Simulation summary

r²SCAN+U gives double perovskite Ca2CoTaO6 a η_OER of 1.16 V, a reaction Gibbs energy ΔG of the OH-to-O step of 2.39 eV, a Gibbs free energy of OH adsorption of 0.57 eV and a distance of the descriptor ΔG(*O) − ΔG(*OH) from 1.6 eV of 0.79 eV.

r²SCAN+U gives NaMnVO4 (space group Pnma) (face: (1 0 1)) a η_OER of 0.44 V, a reaction Gibbs energy ΔG of the OH-to-O step of 1.28 eV and a Gibbs free energy of OH adsorption of 0.65 eV.

r²SCAN+U predicts that NiGe(BO3)2 (space group R-3) (face: (0 0 1)) has a η_OER of 0.99 V, a reaction Gibbs energy ΔG of the OH-to-O step of 2.22 eV and a Gibbs free energy of OH adsorption of 1.48 eV.

r²SCAN+U gives α-manganese molybdate (space group C2/m) a η_OER of 0.87 V, a reaction Gibbs energy ΔG of the OH-to-O step of 2.10 eV and a Gibbs free energy of OH adsorption of 1.38 eV.

r²SCAN+U with 4.4 eV on Ni predicts that wolframite nickel tungstate (u: Ni 4.4) has a η_OER of 1.13 V, a reaction Gibbs energy ΔG of the OH-to-O step of 2.36 eV and a Gibbs free energy of OH adsorption of 2.31 eV.

r²SCAN predicts that orthorhombic zinc tantalate (face: (0 1 0)) has a η_OER of 1.18 V, a reaction Gibbs energy ΔG of the OH-to-O step of 2.41 eV and a Gibbs free energy of OH adsorption of 1.66 eV.

r²SCAN+U with 4 eV on Mn predicts that Mn3O4 (space group I41/amd) (face: (0 0 1), u: Mn 4) has a η_OER of 0.97 V, a reaction Gibbs energy ΔG of the OH-to-O step of 2.20 eV and a Gibbs free energy of OH adsorption of 1.72 eV.

r²SCAN+U predicts that Y3VO6 (space group Cmc21) has a η_OER of 2.71 V, a reaction Gibbs energy ΔG of the OH-to-O step of -0.37 eV, a Gibbs free energy of OH adsorption of -2.03 eV and a distance of the descriptor ΔG(*O) − ΔG(*OH) from 1.6 eV of 1.97 eV.

r²SCAN+U predicts that Mg4VO5 (space group C2/m) has a η_OER of 1.90 V, a reaction Gibbs energy ΔG of the OH-to-O step of 0.02 eV and a Gibbs free energy of OH adsorption of -0.75 eV.

r²SCAN+U with 4 eV on Mn predicts that ilmenite-type manganese metastannate (space group R-3) (u: Mn 4) has a η_OER of 0.97 V, a reaction Gibbs energy ΔG of the OH-to-O step of 2.20 eV and a Gibbs free energy of OH adsorption of 1.45 eV.

r²SCAN+U with 3 eV on Cr predicts that CrTiSbO6 (space group P42nm) (u: Cr 3) has a η_OER of 0.60 V, a reaction Gibbs energy ΔG of the OH-to-O step of 1.83 eV and a Gibbs free energy of OH adsorption of 1.40 eV.

r²SCAN+U gives double perovskite Ba2NiMoO6 (face: (1 0 0)) a η_OER of 0.93 V, a reaction Gibbs energy ΔG of the OH-to-O step of 2.16 eV and a Gibbs free energy of OH adsorption of 0.70 eV.